First-principles data

Calculations on an O atom (bonded to 1 In, 1 Ga and 1 Zn at 1.87 to 2.09 Å) in reduced-density amorphous InGaZnO4 (ρ = 5.53 g cm⁻³) (quenched sample no. 1, free of defects) with DFT-r2SCAN (remark: such values missed their lab check; a learned potential made the glass) yield a NQCC C_Q for ¹⁷O of 3.94 MHz and an electric-field-gradient (EFG) asymmetry η of 0.58.